Q: What does r²SCAN give for the Li-Mn pair (Li_Ga–Mn_Ga) in wurtzite GaN (charge 0, Cs symmetry, local vibrational mode: the 4th highest of 7, in a phonon gap)?
A: The kinetic energy distribution (KED) fraction for the Li atom in the defect is 0.30, the fraction of the mode's kinetic energy on an N atom 1.99 Å from the defect's Li (larger fraction of 2 such atoms) is 0.18, the kinetic energy distribution (KED) fraction for the more weakly contributing of 2 N atoms located 1.99 Å from the defect Li is 0.17, the fraction of the mode's kinetic energy on a nearby Ga atom is 0.06 and the angle of the mode eigenvector to the crystallographic c axis at the defect's lithium atom is 87 °.

Q: What does r²SCAN give for the B-Li pair (B_Ge–Li_i) in diamond-cubic Ge (at the measured lattice, charge 0, C3v symmetry, local vibrational mode: the highest of 4, mainly a stretch of Ge-B) (remark: may depend on the cell's size and k-points)?
A: The kinetic energy distribution (KED) fraction for the B atom in the defect is 0.91, the kinetic energy distribution (KED) fraction for the Li atom in the defect is 0.04, the squared amplitude of the normalized mass-weighted eigenvector on a Ge atom 2.15 Å from the defect B is 0.04 and the angle of the mode eigenvector to a ⟨111⟩ axis at the defect's boron atom is 0 °.

Q: What does r²SCAN give for an Al-for-Zn substitution in wurtzite ZnO (charge +1, C3v symmetry, local vibrational mode: the 3rd highest of 5, mostly of atoms other than the defect's Al)?
A: The proportion of the vibrational mode's kinetic energy carried by an O neighbour 1.79 Å away from the Al of the defect (greatest share of 4 such neighbours) is 0.26, the fraction of the mode's kinetic energy on an O atom 1.79 Å from the defect's Al (2nd largest fraction among 4 such atoms) is 0.24, the fractional contribution to the mode's kinetic energy from the 3rd largest contributor of 4 oxygen atoms 1.79 Å from the defect's aluminum is 0.23 and the fraction of the mode's kinetic energy on one O atom 1.79 Å from the defect Al (4th largest among 4 such O atoms) is 0.23.

Q: What does r²SCAN give for an O-for-S substitution in 2H-MoS2 (2H polytype, at the measured lattice, charge 0, C3v symmetry, local vibrational mode: the highest of 3)?
A: The kinetic energy distribution (KED) fraction for the O atom in the defect is 0.83, the maximum kinetic energy distribution (KED) fraction among the 3 molybdenum atoms 2.06 Å from the defect's oxygen is 0.03, the fraction of the mode's kinetic energy on a Mo atom 2.06 Å from the defect's O atom (2nd largest fraction among 3 such atoms) is 0.03, the 3rd largest fractional contribution to the mode kinetic energy among the 3 Mo neighbors 2.06 Å away from the O of the defect is 0.03 and the angle of the mode eigenvector to the crystallographic c axis at the defect's oxygen atom is 0 °.

Task: estimate the r²SCAN result for the N-vacancy pair (N_P–Va_P) in zinc-blende GaP (charge -1, C1 symmetry, local vibrational mode: the 2nd highest of 3).
Answer: kinetic energy distribution (KED) fraction for the N atom in the defect 0.92, squared amplitude of the normalized mass-weighted eigenvector on a Ga atom 2.06 Å from the defect N 0.02 and angle of the mode eigenvector to a ⟨110⟩ axis at the defect's nitrogen atom 14 °

Q: What does r²SCAN give for the Al-H pair (Al_La–H_i) in hexagonal La2O3 (charge +1, C1 but nearly Cs symmetry, local vibrational mode: the 3rd highest of 7, shared by the defect's Al and H)?
A: The kinetic energy distribution (KED) fraction for the Al atom in the defect is 0.36, the fraction of the mode's kinetic energy on an O atom 1.79 Å from the defect's Al (larger fraction of 2 such atoms) is 0.23, the kinetic energy distribution (KED) fraction for the H atom in the defect is 0.18, the kinetic energy distribution (KED) fraction for the more weakly contributing of 2 O atoms located 1.79 Å from the defect Al is 0.11, the mode kinetic energy fraction on O at 1.80 Å from the defect's Al is 0.03 and the angle of the mode eigenvector to the crystallographic c axis at the defect's aluminum atom is 79 °.

Q: What does r²SCAN give for the vacancy-H pair (Va_O–H_i) in cubic Y2O3 (charge +1, C1 symmetry, local vibrational mode: the 3rd highest of 3) (remark: the H fills the vacancy)?
A: The kinetic energy distribution (KED) fraction for the H atom in the defect is 0.95 and the angle of the mode eigenvector to a ⟨110⟩ axis at the defect's hydrogen atom is 26 °.

Task: estimate the r²SCAN result for Ti on Hf's site next to interstitial H in HfZrO4 (Pc) (polar orthorhombic phase, Hf and Zr in alternate (001) planes, charge 0, C1 symmetry, local vibrational mode: the 2nd highest of 3, a bend or wag of H across its bond to O).
Answer: kinetic energy distribution (KED) fraction for the H atom in the defect 0.92 and mode kinetic energy fraction on O at 0.97 Å from the defect's H 0.02

Task: estimate the r²SCAN result for the La-H pair (La_Hf–H_i) in monoclinic HfO2 (P21/c) (charge 0, C1 symmetry, local vibrational mode: the 2nd highest of 2, a bend or wag of H across its bond to O).
Answer: kinetic energy distribution (KED) fraction for the H atom in the defect 0.88 and mode kinetic energy fraction on O at 0.98 Å from the defect's H 0.06

Task: estimate the r²SCAN result for the N-vacancy pair (N_O–Va_O) in rutile GeO2 (P42/mnm) (charge +4, C1 but nearly Cs symmetry, local vibrational mode: the 2nd highest of 2, mainly a stretch of Ge-N).
Answer: kinetic energy distribution (KED) fraction for the N atom in the defect 0.84, squared amplitude of the normalized mass-weighted eigenvector on a Ge atom 1.79 Å from the defect N 0.06, mode kinetic energy fraction on O at 1.31 Å from the defect's N 0.03 and angle of the mode eigenvector to the crystallographic c axis at the defect's nitrogen atom 22 °

Task: estimate the r²SCAN result for a H interstitial in zinc-blende ZnTe (charge +1, C3v symmetry, local vibrational mode: the highest of 2, mainly a stretch of Te-H).
Answer: kinetic energy distribution (KED) fraction for the H atom in the defect 0.99 and angle of the mode eigenvector to a ⟨111⟩ axis at the defect's hydrogen atom 0 °

Task: estimate the r²SCAN result for Al on Si's site next to a vacancy of C in 4H-SiC (P63mc) (4H polytype, charge -1, Cs symmetry, local vibrational mode: the only one, mostly of atoms other than the defect's Al, in a phonon gap) (remark: the ground state's spin is unsure).
Answer: squared amplitude of the normalized mass-weighted eigenvector on a C atom 2.04 Å from the defect Al 0.63, fraction of the mode's kinetic energy on a nearby Si atom 0.08 and kinetic energy distribution (KED) fraction for the Al atom in the defect 0.04

Task: estimate the r²SCAN result for the C-N pair (C_O–N_O) in baddeleyite (ZrO2) (charge +2, at a 3-fold site of O, C1 symmetry, local vibrational mode: the only one, mainly a stretch of N-C).
Answer: kinetic energy distribution (KED) fraction for the C atom in the defect 0.54 and kinetic energy distribution (KED) fraction for the N atom in the defect 0.46

Q: What does r²SCAN give for the F-H pair (F_O–H_i) in alpha-SnO (charge 0, C2 but nearly C2v symmetry, local vibrational mode: the highest of 3)?
A: The kinetic energy distribution (KED) fraction for the H atom in the defect is 0.99 and the angle of the mode eigenvector to the crystallographic c axis at the defect's hydrogen atom is 90 °.

Task: estimate the r²SCAN result for B on Si's site next to interstitial Co in diamond cubic Si (Fd-3m) (charge 0, C3v symmetry, local vibrational mode: the 2nd highest of 2, 2-fold degenerate) (remark: less sure, as it changed much in a smaller cell).
Answer: kinetic energy distribution (KED) fraction for the B atom in the defect 0.32, maximum kinetic energy distribution (KED) fraction among the 3 silicon atoms 2.15 Å from the defect's boron 0.06, fraction of the mode's kinetic energy on a Si atom 2.15 Å from the defect's B atom (2nd largest fraction among 3 such atoms) 0.06 and 3rd largest fractional contribution to the mode kinetic energy among the 3 Si neighbors 2.15 Å away from the B of the defect 0.04

Task: estimate the r²SCAN result for a H interstitial in theta-Al2O3 (C2/m) (charge +1, Cs symmetry, local vibrational mode: the 2nd highest of 2, a bend or wag of H across its bond to O).
Answer: kinetic energy distribution (KED) fraction for the H atom in the defect 0.86 and mode kinetic energy fraction on O at 0.97 Å from the defect's H 0.06